Calculations on AlBr2LiSe [C2221] with G0W0 from r2SCAN yield a theoretical excess of the least direct gap over the band gap by G0W0, before the exciton of 0.04 eV. Calculations on BeF4KLi [P63] with G0W0 from r2SCAN yield a theoretical excess of the least direct gap over the band gap by G0W0, before the exciton of 0.08 eV. Calculations on Ba2AlH7 [C2/c] with G0W0 from r2SCAN yield a theoretical excess of the least direct gap over the band gap by G0W0, before the exciton of 0.14 eV. Calculations on BClN2Sr2 [Pnma] with G0W0 from r2SCAN yield a theoretical excess of the least direct gap over the band gap by G0W0, before the exciton of 0.18 eV. With G0W0 from r2SCAN, we obtain for O6P2Ti [R-3] a theoretical excess of the least direct gap over the band gap by G0W0, before the exciton of 0.04 eV. With G0W0 from r2SCAN, we obtain for calcite-type aluminium orthoborate [R-3c] a theoretical excess of the least direct gap over the band gap by G0W0, before the exciton of 0.13 eV. With G0W0 from r2SCAN, we obtain for BaCl6Pb2 [P3] a theoretical excess of the least direct gap over the band gap by G0W0, before the exciton of 0.00 eV. Calculations on Ruddlesden–Popper O10Sr4Ti3 with G0W0 from r2SCAN yield a theoretical excess of the least direct gap over the band gap by G0W0, before the exciton of 0.43 eV. With G0W0 from r2SCAN, we obtain for Ca10O(PO4)6 [P-6] a theoretical excess of the least direct gap over the band gap by G0W0, before the exciton of 0.00 eV. With G0W0 from r2SCAN, we obtain for Rb4CdCl6 [R-3c] a theoretical excess of the least direct gap over the band gap by G0W0, before the exciton of 0.12 eV. With G0W0 from r2SCAN, we obtain for Cs2H6MgSr [Fm-3m] a theoretical excess of the least direct gap over the band gap by G0W0, before the exciton of 0.34 eV. With G0W0 from r2SCAN, we obtain for ThOsO4F4 [F-43m] a theoretical excess of the least direct gap over the band gap by G0W0, before the exciton of 0.00 eV.